compound, case, functional, mean Pt-H bond length between added atoms and substrate [Å]
I4/mmm Pt2Si(112) with one adsorbed H atom per cell, slab cell with in-plane area A = 137 Å^2, DFT (r2SCAN), 1.76